Calculated properties

HSE06 run on Sr3YAl8 (P3m1), on the lattice of Ca3YAl8 finished: calculated band gap = 0.00 eV
MACE-MPA-0 (machine-learned potential) run on Zn4Al3GaAs4O4 (P1) finished: lowest zone-center optical phonon frequency (negative if imaginary) = 67.76 cm⁻¹
r²SCAN run on W3Ta (Ama2) (remark: doubtful) finished: DOS within ~0.2 eV of E_F = 0.655 states/eV per atom
PET-OMat-S (machine-learned potential) run on V3Mn (Cmmm) finished: atomic volume = 12.7 Å³/atom
HSE06 run on PbSiGe2 (C2/m), +1% strain applied along the [010] axis finished: atomic volume = 26.1 Å³/atom
r²SCAN+D4 run on ordered Rb0.8Cs0.2H (R-3m) finished: average electron effective mass = 0.54 m₀
HSE06 run on SrIn2P2 (R-3m) finished: calculated minimum direct energy gap = 0.852 eV
r²SCAN run on ordered Ga0.5Al0.5N (C2/m), fixed ScAlN2 cell finished: mean nearest-neighbour distance = 2.026 Å, avg. NN distance at the Ga site (5 neighbors) = 2.117 Å
PBEsol run on Sr3Sc2Cu2O5Se2 (I4/mmm) finished: K_0 = 96 GPa
HISS run on α′-Ag3In (Pm-3m), +3.38% shear strain between [001] and [110] finished: lowest zone-center optical phonon frequency (negative if imaginary) = 93.27 cm⁻¹
HSE06 run on scheelite LuNbO4 (I41/a) (remark: doubtful) finished: average electron effective mass = 2.17 m₀
SevenNet-0 (machine-learned potential) run on Fe6Co2NiSi3 (Imm2) finished: isotropic aggregate V_S = 2.374 km/s, elastic-constant Debye temperature T_D = 358.9 K
HSE06 run on HgPbS2 (P-4m2), at 1.5 GPa finished: calculated band gap = 1.17 eV
PET-OMAD-S+D3(BJ) (machine-learned potential) run on AgIn3Sb2Te2 (P-4m2) finished: single-crystal elastic constant C44 = 25.04 GPa, polycrystalline Poisson's ratio ν (Hill average) = 0.326, polycrystalline longitudinal sound velocity = 3.467 km/s, isotropic aggregate V_S = 1.762 km/s, elastic-constant Debye temperature T_D = 184.0 K
PBEsol run on NbRuCu4 (F-43m) finished: K_0 = 217 GPa
HSE06 run on HgZn2Te3 (Imm2) finished: a = 4.434 Å, lattice parameter b = 13.31 Å, lattice parameter c = 6.294 Å, volumetric mass density = 6.386 g cm⁻³, mean nearest-neighbour distance = 2.688 Å
HSE06 run on SrIn5 (P6/mmm) finished: DOS within ~0.2 eV of E_F = 0.479 states/eV per atom
MACE-MPA-0 (machine-learned potential) run on BaAu2SnTe4 (I222) finished: K_0 = 20 GPa
r²SCAN run on Tl2SBr2Cl4 (I4/mmm) (remark: doubtful: the cell and its end members may not have kept one structure) finished: ΔE_mix vs. Fm-3m Tl2SCl6 and Fm-3m Tl2SBr6 = 1.852 meV atom⁻¹
HISS run on CuZn5 (R32) finished: K_0 = 96 GPa
PBEsol run on TaNbW3 (I4mm) finished: in-plane ρλ product = 7.392 10⁻¹⁶ Ω m², c-axis resistivity–mean free path product = 10.59 10⁻¹⁶ Ω m², polycrystalline Poisson's ratio ν (Hill average) = 0.320, polycrystalline longitudinal sound velocity = 4.981 km/s, isotropic aggregate V_S = 2.561 km/s, elastic-constant Debye temperature T_D = 336.6 K
r²SCAN run on thallium(I) arsenate (P63) finished: highest phonon frequency at q = 0 for the cell used in the calculation = 797.5 cm⁻¹
vdW-DF3-opt2 run on Zn3SiGe2P6 (C2) finished: calculated band gap = 0.29 eV
PET-MAD-S 1.6 (machine-learned potential) run on FrRb2Ag3As2 (R-3m) finished: Voigt–Reuss–Hill shear modulus = 9.82 GPa, aggregate Young's modulus Y (VRH) = 25.75 GPa, single-crystal elastic constant C11 = 35.41 GPa, single-crystal elastic constant C12 = 14.85 GPa, single-crystal elastic constant C13 = 16.70 GPa, single-crystal elastic constant C33 = 37.17 GPa
PET-MAD-S 1.6 (machine-learned potential) run on Na4SrP2 (R-3m) finished: lowest zone-center optical phonon frequency (negative if imaginary) = 83.89 cm⁻¹
PBEsol run on Ca2SnTe3 (Immm) (remark: without LO-TO splitting) finished: maximum zone-center phonon frequency (no LO-TO splitting) = 179 cm⁻¹
PET-OMat-S (machine-learned potential) run on CaCoS2O8 (C2/m) finished: lowest zone-center optical phonon frequency (negative if imaginary) = 43.48 cm⁻¹
HSE06 run on Ni3Sn (P63/mmc), +2.4% uniaxial strain along [1-100] finished: lowest zone-center optical phonon frequency (negative if imaginary) = 94.96 cm⁻¹
HSE06 run on K2BaTa2O7 (I4/mmm), under an applied pressure of 4 GPa finished: lowest zone-center optical phonon frequency (negative if imaginary) = 73.78 cm⁻¹
HISS run on CaCu2Ga3 (P6/mmm) finished: calculated band gap = 0.00 eV
r²SCAN+D4 run on LaCdZnAl2 (I-4m2) finished: formation energy = -0.40 eV atom⁻¹
PBEsol run on TaCu5 (P-62m) (remark: without LO-TO splitting) finished: maximum zone-center phonon frequency (no LO-TO splitting) = 236 cm⁻¹